iron monoaluminide (FeAl) (space group #74) / DFT (PBEsol) / magnetic moment 0.8 Bohr magnetons per atom
Eu-Ir-Sn compound EuIrSn2 (space group #63), (0 0 1) facet, film thickness 3.7 Å / r2SCAN meta-GGA / magnetic moment 1.8 Bohr magnetons per atom
Sr2ZrMnO6 (strontium zirconium manganese oxide) (space group #225) / r2SCAN meta-GGA (remark: not the ground state) / magnetic moment 0.3 Bohr magnetons per atom
Co-Pd compound CoPd3 (space group #139), (1 0 0) facet, film thickness 3.8 Å / DFT-LDA / magnetic moment 0.8 Bohr magnetons per atom
Pt3Ni7 (space group Pmm2), (110) surface, 6.3 Å film / HISS (remark: doubtful: the cells may be in different spin or electronic states, so their differences needn't come from the stated change) / magnetic moment 0.8 Bohr magnetons per atom
Fe-Ir compound Fe7Ir (space group #139), (1 0 0) facet, film thickness 8.0 Å / HSE06 hybrid DFT / magnetic moment 2.7 Bohr magnetons per atom
KCrOsO6 (potassium chromium osmium oxide) (space group #149), (11-20) facet, film thickness 7.6 Å / HSE06 hybrid DFT (remark: not the ground state) / magnetic moment 0.1 Bohr magnetons per atom
LaUAs2 (lanthanum uranium arsenide) (space group #123), (1 1 0) facet, film thickness 11.8 Å / DFT (PBEsol) / magnetic moment 0.6 Bohr magnetons per atom
Fe-Co-Al compound Fe2Co2Al (space group #166), (0001) facet, film thickness 4.1 Å / PBEsol+SOC / magnetic moment 1.6 Bohr magnetons per atom
Rb2VF2Cl4 (space group C2/m), (110) surface, 22.4 Å film / HSEsol / magnetic moment 0.1 Bohr magnetons per atom
InCdTiCl6 (indium cadmium titanium chloride) (space group #149), (11-20) facet, film thickness 6.6 Å / HSEsol / magnetic moment 0.1 Bohr magnetons per atom
MnSiGe (space group #42) / HSE06 hybrid DFT / magnetic moment 0.6 Bohr magnetons per atom
NiCu5 (space group P-3m1), (10-10) surface, 6.5 Å film / HISS / magnetic moment 0.1 Bohr magnetons per atom
Fe-Co-Pt compound Fe2CoPt3 (space group #10) / HISS / magnetic moment 1.7 Bohr magnetons per atom
La2ScTiO6 (lanthanum scandium titanium oxide) (space group #14), (0 1 0) facet, film thickness 11.3 Å / DFT (PBEsol) / magnetic moment 0.1 Bohr magnetons per atom
ScCr2Ga4 (space group I4/mmm), (101) surface, 7.8 Å film / SOGGA (remark: doubtful) / magnetic moment 0.1 Bohr magnetons per atom